Calculated properties

- polar orthorhombic (Pca21) ZrO2 with Lu on 6.25% of the cation sites and compensating vacancies on 1.56% of the O sites, clamped to the polar phase's (111) plane at -2% biaxial strain, in its own lowest orientation, one quasi-random Zr30Lu2O63 cell: r²SCAN+rVV10 (remark: not checked against measurements) energy relative to the polar Pca21 film -0.7 meV per formula unit
- polar orthorhombic (Pca21) HfO2 with Y on 6.25% of the cation sites and compensating vacancies on 1.56% of the O sites, clamped to the polar phase's (111) plane at -1% biaxial strain, in its own lowest orientation, one quasi-random Hf30Y2O63 cell: HSE06 on r²SCAN+rVV10 geometries (remark: not checked against measurements) energy relative to the polar Pca21 film -0.3 meV per formula unit
- AFE Pbca Hf0.5Zr0.5O2 containing substitutional N (3.12% of anion sites) and compensating O vacancies (1.56% of O sites), clamped to the polar phase's (111) plane at -2% biaxial strain, in its own lowest orientation, one quasi-random Hf16Zr16O61N2 cell: HSE06 on r²SCAN+rVV10 geometries (remark: not checked against measurements) energy relative to the polar Pca21 film -10.6 meV per formula unit
- polar orthorhombic (Pca21) ZrO2 with Ga on 6.25% of the cation sites and compensating vacancies on 1.56% of the O sites, clamped to the polar phase's (001) plane at -2% biaxial strain, in its own lowest orientation, one quasi-random Zr30Ga2O63 cell: DFT-r2SCAN (remark: not checked against measurements) energy relative to the polar Pca21 film -17.7 meV per formula unit
- antipolar o-phase of ZrO2 with space group P 2_1/b 2_1/c 2_1/a (Pbca), clamped to the polar phase's (011) plane at 0% biaxial strain, in its own lowest orientation: DFT-PBEsol (remark: not checked against measurements) energy relative to the polar Pca21 film -10.8 meV per formula unit
- Ba-doped antipolar orthorhombic Pbca Hf0.5Zr0.5O2 with 6.25% Ba on the cation sites and 3.12% charge-compensating O vacancies on the O sites, clamped to the polar phase's (111) plane at +2% biaxial strain, in its own lowest orientation, one quasi-random Hf15Zr15Ba2O62 cell: DFT-r2SCAN (remark: not checked against measurements; the polar phase is strongly distorted) energy relative to the polar Pca21 film -6.0 meV per formula unit
- Ba-doped antipolar orthorhombic Pbca ZrO2 with 6.25% Ba on the cation sites and 3.12% charge-compensating O vacancies on the O sites, clamped to the polar phase's (001) plane at +2% biaxial strain, in its own lowest orientation, one quasi-random Zr30Ba2O62 cell: DFT-PBEsol (remark: not checked against measurements) energy relative to the polar Pca21 film -32.8 meV per formula unit
- P42/nmc-phase ZrO2 whose cation sites are 6.25% La and whose O sites are 1.56% vacant, the vacancies compensating the dopant, clamped to the polar phase's (001) plane at -3% biaxial strain, in its own lowest orientation, one quasi-random Zr30La2O63 cell: HSE06 on r²SCAN+rVV10 geometries (remark: the same calculation in r2SCAN+rVV10 missed its lab check) energy relative to the polar Pca21 film -24.9 meV per formula unit
- P42/nmc-phase HfO2 whose cation sites are 6.25% Er and whose O sites are 1.56% vacant, the vacancies compensating the dopant, clamped to the polar phase's (111) plane at 0% biaxial strain, in its own lowest orientation, one quasi-random Hf30Er2O63 cell: DFT-r2SCAN (remark: the same calculation in r2SCAN+rVV10 missed its lab check; the tetragonal cell is distorted, and is tetragonal only on average) energy relative to the polar Pca21 film 42.5 meV per formula unit
- Hf0.5Zr0.5O2 in the tetragonal P42/nmc phase, clamped to the polar phase's (101) plane at -2% biaxial strain, in its own lowest orientation, one quasi-random Hf16Zr16O64 cell: r²SCAN+rVV10 (remark: this method missed its lab check) energy relative to the polar Pca21 film 53.8 meV per formula unit
- polar orthorhombic (Pca21) Hf0.5Zr0.5O2 with Er on 6.25% of the cation sites and compensating vacancies on 1.56% of the O sites, clamped to the polar phase's (001) plane at 0% biaxial strain, in its own lowest orientation, one quasi-random Hf15Zr15Er2O63 cell: HSE06 on r²SCAN+rVV10 geometries (remark: not checked against measurements) energy relative to the polar Pca21 film 0.0 meV per formula unit
- antipolar Pbca-HfO2 with 6.25% of the host cations replaced by tin, clamped to the polar phase's (111) plane at -2% biaxial strain, in its own lowest orientation, one quasi-random Hf30Sn2O64 cell: HSE06 on r²SCAN+rVV10 geometries (remark: not checked against measurements) energy relative to the polar Pca21 film -23.0 meV per formula unit
- tetragonal polymorph of ZrO2 (P42/nmc) with 6.25% of its cation sites taken by Al and 6.25% by Ta, clamped to the polar phase's (001) plane at 0% biaxial strain, in its own lowest orientation, one quasi-random Zr28Al2Ta2O64 cell: r²SCAN+rVV10 (remark: this method missed its lab check) energy relative to the polar Pca21 film 3.7 meV per formula unit
- monoclinic Hf0.5Zr0.5O2, space group P21/c, doped with zinc (3.12% of cation sites) and containing 1.56% compensating oxygen vacancies, clamped to the polar phase's (001) plane at -2% biaxial strain, in its own lowest orientation, one quasi-random Zr16Hf15ZnO63 cell: r²SCAN+rVV10 (remark: not checked against measurements) energy relative to the polar Pca21 film -27.5 meV per formula unit
- P42/nmc-phase HfO2 whose cation sites are 12.5% Y and whose O sites are 3.12% vacant, the vacancies compensating the dopant, clamped to the polar phase's (001) plane at 0% biaxial strain, in its own lowest orientation, one quasi-random Hf28Y4O62 cell: DFT-PBEsol (remark: the same calculation in r2SCAN+rVV10 missed its lab check; the tetragonal cell is distorted, and is tetragonal only on average) energy relative to the polar Pca21 film 7.7 meV per formula unit
- polar orthorhombic (Pca21) HfO2 with Gd on 12.5% of the cation sites and compensating vacancies on 3.12% of the O sites, clamped to the polar phase's (111) plane at 0% biaxial strain, in its own lowest orientation, one quasi-random Hf28Gd4O62 cell: HSE06 on r²SCAN+rVV10 geometries (remark: not checked against measurements) energy relative to the polar Pca21 film 0.0 meV per formula unit
- tetragonal (P42/nmc) ZrO2 with La on 12.5% of the cation sites and compensating vacancies on 3.12% of the O sites, clamped to the polar phase's (111) plane at 0% biaxial strain, in its own lowest orientation, one quasi-random Zr28La4O62 cell: DFT-r2SCAN (remark: the same calculation in r2SCAN+rVV10 missed its lab check; the polar phase is strongly distorted) energy relative to the polar Pca21 film -23.5 meV per formula unit
- polar orthorhombic (Pca21) Hf0.5Zr0.5O2 with Sr on 6.25% of the cation sites and compensating vacancies on 3.12% of the O sites, clamped to the polar phase's (111) plane at +2% biaxial strain, in its own lowest orientation, one quasi-random Hf15Zr15Sr2O62 cell: DFT-r2SCAN (remark: not checked against measurements; the best-oriented polar phase is strongly distorted) energy relative to the polar Pca21 film 0.3 meV per formula unit
- polar orthorhombic (Pca21) HfO2 with Al on 6.25% of the cation sites and Nb on 6.25% of the cation sites, clamped to the polar phase's (001) plane at 0% biaxial strain, in its own lowest orientation, one quasi-random Hf28Al2Nb2O64 cell: HSE06 on r²SCAN+rVV10 geometries (remark: not checked against measurements) energy relative to the polar Pca21 film -0.1 meV per formula unit
- tetragonal polymorph of HfO2 (P42/nmc) with 6.25% of its cation sites taken by Al and 6.25% by Ta, clamped to the polar phase's (001) plane at 0% biaxial strain, in its own lowest orientation, one quasi-random Hf28Al2Ta2O64 cell: DFT (LDA) (remark: the same calculation in r2SCAN+rVV10 missed its lab check; the tetragonal cell is distorted, and is tetragonal only on average) energy relative to the polar Pca21 film 35.9 meV per formula unit
- Gd-doped antipolar orthorhombic Pbca HfO2 with 6.25% Gd on the cation sites and 1.56% charge-compensating O vacancies on the O sites, clamped to the polar phase's (111) plane at +3% biaxial strain, in its own lowest orientation, one quasi-random Hf30Gd2O63 cell: DFT-PBEsol (remark: not checked against measurements) energy relative to the polar Pca21 film -4.5 meV per formula unit
- Be-doped antipolar orthorhombic Pbca HfO2 with 3.12% Be on the cation sites and 1.56% charge-compensating O vacancies on the O sites, clamped to the polar phase's (111) plane at -2% biaxial strain, in its own lowest orientation, one quasi-random Hf31BeO63 cell: DFT-PBEsol (remark: not checked against measurements) energy relative to the polar Pca21 film -18.9 meV per formula unit
- tetragonal HfO2 (P42/nmc) whose O sites are 3.12% vacant, uncompensated, clamped to the polar phase's (111) plane at +2% biaxial strain, in its own lowest orientation, Hf32O62 cell: DFT (LDA) (remark: the same calculation in r2SCAN+rVV10 missed its lab check; the tetragonal cell is distorted, and is tetragonal only on average) energy relative to the polar Pca21 film 45.1 meV per formula unit
- polar orthorhombic (Pca21) Hf0.5Zr0.5O2 with Lu on 6.25% of the cation sites and compensating vacancies on 1.56% of the O sites, clamped to the polar phase's (111) plane at +2% biaxial strain, in its own lowest orientation, one quasi-random Hf15Zr15Lu2O63 cell: DFT-PBEsol (remark: not checked against measurements) energy relative to the polar Pca21 film 0.0 meV per formula unit
- polar orthorhombic (Pca21) ZrO2 with uncompensated vacancies on 3.12% of the O sites, clamped to the polar phase's (001) plane at 0% biaxial strain, in its own lowest orientation, Zr32O62 cell: DFT-PBEsol (remark: not checked against measurements) energy relative to the polar Pca21 film 0.0 meV per formula unit
- monoclinic (P21/c) ZrO2 with Sc on 12.5% of the cation sites and compensating vacancies on 3.12% of the O sites, clamped to the polar phase's (001) plane at -2% biaxial strain, in its own lowest orientation, one quasi-random Zr28Sc4O62 cell: DFT-r2SCAN (remark: not checked against measurements; the polar phase is strongly distorted) energy relative to the polar Pca21 film -24.4 meV per formula unit
- monoclinic (P21/c) HfO2 with N on 3.12% of the anion sites and compensating vacancies on 1.56% of the O sites, clamped to the polar phase's (111) plane at -2% biaxial strain, in its own lowest orientation, Hf32O61N2 cell: DFT (LDA) (remark: not checked against measurements; the monoclinic phase is strongly distorted) energy relative to the polar Pca21 film 18.6 meV per formula unit
- Sc-doped antipolar orthorhombic Pbca HfO2 with 6.25% Sc on the cation sites and 1.56% charge-compensating O vacancies on the O sites, clamped to the polar phase's (111) plane at +3% biaxial strain, in its own lowest orientation, one quasi-random Hf30Sc2O63 cell: DFT (LDA) (remark: not checked against measurements) energy relative to the polar Pca21 film 5.7 meV per formula unit
- antipolar orthorhombic (Pbca) Hf0.5Zr0.5O2 with Al on 6.25% of the cation sites and Ta on 6.25% of the cation sites, clamped to the polar phase's (001) plane at 0% biaxial strain, in its own lowest orientation, one quasi-random Hf14Zr14Al2Ta2O64 cell: DFT (LDA) (remark: not checked against measurements) energy relative to the polar Pca21 film 4.9 meV per formula unit
- antipolar orthorhombic (Pbca) HfO2 with Ca on 6.25% of the cation sites and compensating vacancies on 3.12% of the O sites, clamped to the polar phase's (111) plane at +2% biaxial strain, in its own lowest orientation, one quasi-random Hf30Ca2O62 cell: DFT (LDA) (remark: not checked against measurements) energy relative to the polar Pca21 film -10.7 meV per formula unit
- polar orthorhombic (Pca21) Hf0.5Zr0.5O2 with Gd on 12.5% of the cation sites and compensating vacancies on 3.12% of the O sites, clamped to the polar phase's (001) plane at +2% biaxial strain, in its own lowest orientation, one quasi-random Hf14Zr14Gd4O62 cell: DFT (LDA) (remark: not checked against measurements) energy relative to the polar Pca21 film -15.5 meV per formula unit
- Sr-doped antipolar orthorhombic Pbca HfO2 with 6.25% Sr on the cation sites and 3.12% charge-compensating O vacancies on the O sites, clamped to the polar phase's (001) plane at -2% biaxial strain, in its own lowest orientation, one quasi-random Hf30Sr2O62 cell: HSE06 on r²SCAN+rVV10 geometries (remark: not checked against measurements) energy relative to the polar Pca21 film -62.9 meV per formula unit